First-principles data

We ran r2SCAN50 on CaNaP (space group F$\bar{4}$3m) and found that its calculated minimum direct band gap is 4.954 eV.

When Ir$_{3}$Ru$_{3}$Ti$_{3}$CdMg$_{2}$ (space group Imm2) is calculated with MACE-MPA-0 (machine-learned potential), the polycrystalline transverse sound velocity is 2.583 km s⁻¹ and the Debye temperature Θ$_{D}$ from the average sound velocity is 348.4 K.

We ran HISS on InGa5BAs7 (space group R3m) (+3% uniaxial strain along [0001], other dimensions held) and found that its calculated band gap is 0.37 eV.

We ran HSE06 on strontium nitride fluoride (space group R$\bar{3}$m) (cell parameters taken from Ba$_{2}$NF) and found that its calculated minimum direct band gap is 2.056 eV.

We ran HSE06 on Rh$_{2}$Cr (space group Immm) (remark: not the ground state; doubtful) and found that its average volume per atom is 12.8 Å³ per atom.

We ran evGW0@r2SCAN on RhRbSe$_{2}$ (space group R$\bar{3}$m) and found that its calculated minimum direct band gap is 1.765 eV.

We ran DSH on ordered Pb$_{2}$CdSe$_{2.5}$Te$_{0.5}$ (space group P$\bar{3}$m1) ((0001) plane strained biaxially by +0.75%) and found that its calculated minimum direct band gap is 0.746 eV.

We ran r2SCAN on Sr3In2SnGe (space group Imm2) (on the lattice of Sr3Al2SnGe) (remark: without LO-TO splitting) and found that its highest Γ-point phonon frequency is 221 1/cm.

When SnIn$_{2}$BaO$_{6}$ (space group R3) is calculated with PBEsol, the harmonic average of the effective mass of holes over crystal directions is 2.423 mₑ, the G$_{Hill}$ is 51.20 GPa, the Young's modulus (Voigt–Reuss–Hill average) is 136.0 GPa, the elastic constant C$_{11}$ is 225.7 GPa and the elastic constant C$_{12}$ is 111.1 GPa.

When Mg2CdZnSe3S (space group Cm) is calculated with PET-OMAD-S (machine-learned potential), the K$_{0}$ is 53 GPa.

We ran PBEsol on MoZr$_{5}$C$_{2}$N$_{4}$ (space group P$\bar{6}$m2) and found that its wavenumber of the lowest-lying optical phonon at the Brillouin zone centre (negative if imaginary) is 69.75 1/cm, its basal-plane resistivity due to electron-phonon scattering at room temperature is 39.70 μΩ·cm, its phonon resistivity ρ$_{ph}$ parallel to c at room temperature is 61.08 μΩ·cm, its λ is 0.417 and its mean free path l$_{e}$ of conduction electrons at room temperature is 5.397 nm.

We ran PET-OMat-S (machine-learned potential) on ordered SnS$_{1.5}$Se$_{0.25}$Te$_{0.25}$ (space group R3m) and found that its K$_{0}$ is 35 GPa.